Calculated properties

WRu2Co (Pmm2) by SevenNet-l3i5 (machine-learned potential) → lowest optical-branch frequency at the BZ center (negative for an imaginary mode) 64.75 1/cm